Computed values

Hf₂Zr₅TaN₈ (P1, #1), O incorporated on the N sublattice (site 8 of 8), 1 in every 16 substituted | MACE-MPA-0 (machine-learned potential) | substitution energy -1.62 eV
Ca₃Mg₇Zn₂ (R-3m, #166), Ag incorporated on the Zn sublattice, 1 in every 8 substituted | GGA-PBEsol | substitution energy -0.26 eV
antiperovskite Ca₃SnO (Pm-3m, #221), Bi incorporated on the Sn sublattice, 1 in every 8 substituted | r2SCAN+D3(BJ)-ATM (remark: doubtful) | substitution energy -0.12 eV
BaNb₄O₆ (P4/mmm, #123), Sr incorporated on the Ba sublattice, 1 in every 4 substituted | r2SCAN+SOC (remark: doubtful: it includes the strain energy of another functional's geometry) | substitution energy 0.29 eV
TiRh₄Zn₂Al (P4/mmm, #123), Ta incorporated on the Ti sublattice, 1 in every 4 substituted | optB88-vdW (remark: doubtful: it includes the strain energy of another functional's geometry) | substitution energy 0.50 eV
Ga2Al3BAs6 (Pm), Pb substituting for Ga (site 2 of 2), 1 in 4 | r²SCAN (remark: doubtful) | substitution energy 2.03 eV
chalcopyrite-type ZnSnSb₂, Mg incorporated on the Zn sublattice, 1 in every 10 substituted | r²SCAN | substitution energy -0.36 eV
delafossite YCuO₂ (R-3m, #166), In incorporated on the Cu sublattice, 1 in every 13 substituted | HSE | substitution energy 1.04 eV
MgPtSn (P-62m, #189), Ni incorporated on the Pt sublattice (next to 3 Mg and 6 Sn), 1 in every 9 substituted | HSE | substitution energy 0.96 eV
stannite Cu2HgSiTe4 (I-42m), S substituting for Te, 1 in 16 | r2SCAN+rVV10 | substitution energy -0.56 eV
Zr₄RhCo (I422, #97), Hf incorporated on the Zr sublattice, 1 in every 16 substituted | PET-MAD-S 1.6 (machine-learned potential) | substitution energy -0.05 eV
Zr2BrCl5 (Amm2), S substituting for Br, 1 in 4 | rev-vdW-DF2 (remark: doubtful) | substitution energy -0.19 eV
SnS (P2₁/m, #11), Se incorporated on the S sublattice, 1 in every 16 substituted | PET-MAD-S 1.6 (machine-learned potential) (remark: doubtful: it includes the strain energy of another functional's geometry) | substitution energy 0.14 eV
Hf4Zr3Ti (Pmn21), Sc substituting for Zr (site 1 of 2), 1 in 12 | HSE | substitution energy -0.13 eV
tetragonal zircon BiVO₄, As incorporated on the vanadium sublattice, 1 in every 6 substituted | mBEEF (remark: doubtful: it includes the strain energy of another functional's geometry) | substitution energy 3.79 eV
Rb₃LuF₆ (C2/m, #12), O incorporated on the F sublattice (3-fold site), 1 in every 18 substituted | SevenNet-l3i5 (machine-learned potential) | substitution energy 4.39 eV